DFT results

1. H-terminated Si(110) (one H per top-layer Si atom), Si atom (in SiH3; bonded to 3 H, and to Si of the surface) of the adsorbed product of the step Si-H* + SiH3(NiPr2) → Si-SiH3* + HNiPr2, adsorbed at an areal density of 0.80/nm²: PBEsol ΔSCF on r2SCAN+rVV10 geometries (remark: its lab check passed, but had no case like this; the product may have lower forms) Si 2p3/2 BE (vs. E_vac of the adsorbate-free surface, one-point calibration to experiment) 104.74 eV, Si 2p3/2 binding energy shift relative to the substrate peak 0.71 eV
2. Si0.5Ge0.5(100)-(2×1), with one H on each dimer atom, Si atom (in C4H12NSi; bonded to 2 H and N, and to Si of the surface) of the adsorbed product of the step Si-H* + SiH2(NEt2)2 → Si-SiH2(NEt2)* + HNEt2, coverage 0.82 per nm²: PBEsol ΔSCF on r2SCAN+rVV10 geometries (remark: its lab check passed, but had no case like this; one random arrangement of the alloy; the product may have lower forms) Si 2p3/2 BE (vs. E_vac of the adsorbate-free surface, one-point calibration to experiment) 104.86 eV, Si 2p3/2 binding energy shift relative to the substrate peak 0.78 eV
3. bare β-Si3N4 (0001) surface, surface Si atom (bonded to 3 N, and to O of the adsorbate; 0.3 Å below the adsorbate-free surface's top heavy atom; Si-N 1.62 to 1.78 Å, Si-adsorbate O 1.69 Å; one of 2 alike) beside reacted dicobalt hexacarbonyl tert-butylacetylene (split into C12H9Co2O6 (on N and Si) and H (on N)), adsorbed at an areal density of 0.67/nm²: PBEsol ΔSCF on r2SCAN+rVV10 geometries (remark: its lab check passed, but had no case like this; the surface is metastable, as it has a lower form; other products may be lower) Si 2p3/2 BE (vs. E_vac of the adsorbate-free surface, one-point calibration to experiment) 106.54 eV, Si 2p3/2 binding energy shift relative to the substrate peak -0.19 eV
4. clean C54 TiSi2(001) surface, surface Si atom (bonded to 2 Si and 4 Ti, and to Si of the adsorbate; 0.1 Å below the adsorbate-free surface's top heavy atom; one of 2 alike) beside reacted SiCl2 (split into Si (on Si and Ti) and 2 × Cl (on Ti)), adsorbed at an areal density of 0.64/nm²: RPBE ΔSCF on r2SCAN+rVV10 geometries (remark: its lab check passed, but had no case like this; the thin slab distorts; the surface is metastable, as it has a lower form; other products may be lower) binding energy of the Si 2p3/2 photoemission line (zero at the Fermi level, calibrated using one measured line) 99.14 eV, Si 2p3/2 binding energy shift relative to the substrate peak 0.06 eV